Q: What does RPBE-D3//r2SCAN+rVV10 give for butanal adsorbed on hydroxylated monoclinic ZrO2(-111), with 4.5 bridging OH per nm² (coverage 0.75 per nm², intact) (remark: not checked against measurements; a bond of the surface opens)?
A: The binding energy to the surface (negative if bound) is -1.00 eV.

Task: estimate the r2SCAN+rVV10//rev-vdW-DF2 result for Al(Me-amd)(C<sub>2</sub>H<sub>5</sub>)<sub>2</sub> on the Al/Sc-terminated Al<sub>3</sub>Sc(111) surface (Me-amd: N,N'-dimethylacetamidinate) (remark: the same calculation in rev-vdW-DF2 missed its lab check).
Answer: ΔE<sub>ads</sub> (negative for stable adsorption) -1.48 eV and formation energy referenced to solid Al and gas-phase CH<sub>4</sub>, NH<sub>3</sub> and H<sub>2</sub> 5.53 eV

Q: What does RPA@PBEsol//r2SCAN+rVV10 give for HfCl<sub>4</sub> on the α-cristobalite SiO<sub>2</sub>(101) facet with 4.9 Cl atoms per nm² (non-dissociative adsorption, θ = 0.61 nm⁻²) (remark: not checked against measurements)?
A: The binding energy to the surface (negative if bound) is -0.26 eV.

Q: What does HSE06-D3//r2SCAN+rVV10 give for BuOH adsorbed on bare monoclinic WO3(001) (non-dissociative adsorption, θ = 0.92 nm⁻²)?
A: The binding energy to the surface (negative if bound) is -1.34 eV.

Task: estimate the ωB97M-V//r2SCAN+rVV10 result for adsorbed NO on Si(111):H with every surface Si site bearing one H (non-dissociative adsorption, θ = 0.87 nm⁻²) (remark: not checked against measurements; at best metastable, as a reacted form is lower in r2SCAN+rVV10).
Answer: binding energy to the surface (negative if bound) -0.09 eV

Q: What does r2SCAN+rVV10//rev-vdW-DF2 give for NH3 adsorbed on Ni/Si-terminated NiSi(111) (remark: the same calculation in rev-vdW-DF2 missed its lab check)?
A: The ΔE<sub>ads</sub> (negative for stable adsorption) is -1.38 eV.

Task: estimate the rev-vdW-DF2//r2SCAN+rVV10 result for SiH<sub>4</sub> on clean monoclinic HfO<sub>2</sub>(-111) (non-dissociative adsorption, θ = 0.76 nm⁻²) (remark: not checked against measurements; at best metastable, as a reacted form is lower in r2SCAN+rVV10).
Answer: binding energy to the surface (negative if bound) -0.51 eV

Q: What does RPBE//rev-vdW-DF2 give for CH<sub>3</sub>N(CH<sub>3</sub>)CHCHN(CH<sub>3</sub>)CH<sub>3</sub> on the (0001) surface of cobalt (remark: the same calculation in rev-vdW-DF2 missed its lab check)?
A: The ΔE<sub>ads</sub> (negative for stable adsorption) is 0.39 eV and the E<sub>form</sub> (ref. CH<sub>4</sub>(g), NH<sub>3</sub>(g), H<sub>2</sub>(g)) is 8.44 eV.

Task: estimate the RPBE//rev-vdW-DF2 result for incoming F atom adsorbed on Ir(211) with 5.5 H per nm² already on the surface (surface cell area 1.09 nm²) (remark: the same calculation in rev-vdW-DF2 missed its lab check on clean surfaces).
Answer: ΔE<sub>ads</sub> (negative for stable adsorption) -3.15 eV and ΔE<sub>ads</sub> relative to the clean surface (positive = weaker adsorption) 0.64 eV

Task: estimate the RPBE//rev-vdW-DF2 result for CH4 adsorbed on Si-terminated C54-TiSi2(111) (remark: the same calculation in rev-vdW-DF2 missed its lab check).
Answer: ΔE<sub>ads</sub> (negative for stable adsorption) 0.06 eV

Task: estimate the rev-vdW-DF2 result for RuCp2 adsorbed on bare NiAl(110) (non-dissociative adsorption, θ = 1.08 nm⁻²) (remark: the same calculation in r2SCAN+rVV10 missed its lab check).
Answer: binding energy to the surface (negative if bound) -0.56 eV

Q: What does r2SCAN+rVV10//rev-vdW-DF2 give for surface-bound Cl atom on Si-terminated TaSi<sub>2</sub>(10-12) (remark: the same calculation in rev-vdW-DF2 missed its lab check)?
A: The ΔE<sub>ads</sub> (negative for stable adsorption) is -3.72 eV and the E<sub>form</sub> using HCl gas and H<sub>2</sub> gas as references is -1.45 eV.

Task: estimate the r2SCAN+rVV10 result for GaCl3 adsorbed on hydroxylated α-Al2O3(0001), with 15.3 bridging OH per nm² (coverage 0.73 per nm², intact) (remark: not checked against measurements; counts from the monomer, though the vapour can be largely dimers).
Answer: binding energy to the surface (negative if bound) -2.14 eV

Task: estimate the RPBE-D3//r2SCAN+rVV10 result for HNMe2 adsorbed on bare Ge(100), with buckled dimers (p(2×2)) (non-dissociative adsorption, θ = 0.78 nm⁻²) (remark: the same calculation in r2SCAN+rVV10 missed its lab check).
Answer: binding energy to the surface (negative if bound) -1.20 eV

Task: estimate the HSE06-D3//r2SCAN+rVV10 result for HBr on NH<sub>2</sub>/OH/NH-terminated amorphous Si<sub>2</sub>N<sub>2</sub>O (1.7/3.4/3.4 groups per nm²) (non-dissociative adsorption, θ = 0.85 nm⁻²) (remark: not checked against measurements; one small patch, and a learned potential made the glass; the surface is metastable, as it has a lower form; at best metastable, as a reacted form is lower in r2SCAN+rVV10).
Answer: binding energy to the surface (negative if bound) -0.51 eV

Q: What does r2SCAN+rVV10 give for InMe3 adsorbed on Mo(110), with half a layer of O in threefold hollows (2×1) (coverage 0.89 per nm², intact) (remark: not checked against measurements; at best metastable, as a reacted form is lower in r2SCAN+rVV10)?
A: The binding energy to the surface (negative if bound) is -1.02 eV.

Task: estimate the r2SCAN+rVV10//rev-vdW-DF2 result for Ru(acac)3(ads) on Ru(0001) at a precoverage of 15.7 Si nm⁻² (1.59 nm² cell, acac: acetylacetonate) (remark: the same calculation in rev-vdW-DF2 missed its lab check on clean surfaces; the search may have missed a lower arrangement of the layer).
Answer: ΔE<sub>ads</sub> (negative for stable adsorption) -1.08 eV

Q: What does r2SCAN+rVV10 give for Zr(NEtMe)4 adsorbed on fluorinated wurtzite ZnO(10-10), with 11.9 F per nm² (non-dissociative adsorption, θ = 0.50 nm⁻²) (remark: not checked against measurements; the surface is metastable, as it has a lower form; a bond of the surface opens)?
A: The binding energy to the surface (negative if bound) is -3.05 eV.

Q: What does ωB97M-V//r2SCAN+rVV10 give for SiH2(NHtBu)2 adsorbed on amorphous InGaZnO4 with 6.9 OH per nm² (non-dissociative adsorption, θ = 0.43 nm⁻²) (remark: not checked against measurements; one small patch, and a learned potential made the glass; the surface is metastable, as it has a lower form; a bond of the surface opens)?
A: The binding energy to the surface (negative if bound) is -1.69 eV.

Q: What does rev-vdW-DF2 give for NO adsorbed on the ScSi (010) face terminated by scandium and silicon (c axis shortest, b axis longest) (remark: this method missed its lab check)?
A: The ΔE<sub>ads</sub> (negative for stable adsorption) is -3.46 eV and the E<sub>form</sub> (ref. NH<sub>3</sub>(g), H<sub>2</sub>O(g), H<sub>2</sub>(g)) is 0.75 eV.

Q: What does optB88-vdW//rev-vdW-DF2 give for Cu(hfac)2 adsorbed on Al-terminated θ-CuAl2(001) (hfac: hexafluoroacetylacetonate) (remark: the same calculation in rev-vdW-DF2 missed its lab check)?
A: The ΔE<sub>ads</sub> (negative for stable adsorption) is -6.59 eV and the formation energy relative to Cu(s), H<sub>2</sub>O(g), CH<sub>4</sub>(g), HF(g) and H<sub>2</sub>(g) is 13.35 eV.

Task: estimate the RPBE//rev-vdW-DF2 result for SiCl3F adsorbed on Si-terminated NbSi2(10-12) (remark: the same calculation in rev-vdW-DF2 missed its lab check).
Answer: ΔE<sub>ads</sub> (negative for stable adsorption) 0.21 eV and formation energy referenced to gas-phase HF, SiH<sub>4</sub>, HCl and H<sub>2</sub> -3.00 eV

Task: estimate the RPBE result for MeNH2 adsorbed on bare CoSi2(111), ending in a Si-Co-Si trilayer (non-dissociative adsorption, θ = 0.91 nm⁻²) (remark: not checked against measurements).
Answer: binding energy to the surface (negative if bound) -0.72 eV

Task: estimate the rev-vdW-DF2//r2SCAN+rVV10 result for AlCl3 on a-Si3N4 with 4.3 F and 4.3 NH per nm² (coverage 0.86 per nm², intact) (remark: not checked against measurements; one small patch, and a learned potential made the glass; counts from the monomer, though the vapour can be largely dimers; the surface is metastable, as it has a lower form).
Answer: binding energy to the surface (negative if bound) -1.55 eV